DFT results

DFT-LDA gives ScCu₂AlO₄ in P3̄m1 (remark: doubtful) a hole mass (harmonic mean over directions) of 1.284 m_e.
AM05 gives Mg3Cd3S4Se2 in Cm (+1.12% shear strain between [010] and [001]) a hole mass (harmonic mean over directions) of 0.493 m_e.
GGA-PBEsol predicts that Ga₃Al₂P₄As in Cm (+3% uniaxial strain along [001]) has a hole mass (harmonic mean over directions) of 0.245 m_e, an energy relative to the unstrained cell of 8.268 meV/atom and a uniaxial stress, positive in tension of 4.337 GPa.
GGA-PBE predicts that ordered Zr₀.₅Ti₀.₅O₂ in I4₁/amd has a hole mass (harmonic mean over directions) of 3.211 m_e.
GGA-PBEsol predicts that zinc aluminate spinel in Fd3̄m (+3% biaxial strain in the (001) plane) (remark: doubtful) has a hole mass (harmonic mean over directions) of 0.929 m_e.
PBE+D3 predicts that rock-salt CaS in Fm-3m (+1.5% biaxial strain in the (001) plane, other dimensions held) has a hole mass (harmonic mean over directions) of 0.504 m_e, an energy relative to the unstrained cell of 4.618 meV/atom and a mean in-plane stress, positive in tension of 2.060 GPa.
r²SCAN gives Cd5MgS5Se in P31m a hole mass (harmonic mean over directions) of 0.473 m_e, a shear modulus (Hill average) of 17.07 GPa, a Young's modulus (Hill average) of 46.65 GPa, an elastic constant C11 of 82.15 GPa and an elastic constant C12 of 49.37 GPa.
DFT-LDA predicts that a 2D sheet of ordered Bi₂S₁.₅Te₁.₅ (remark: doubtful) has a hole mass (harmonic mean over directions) of 0.736 m_e.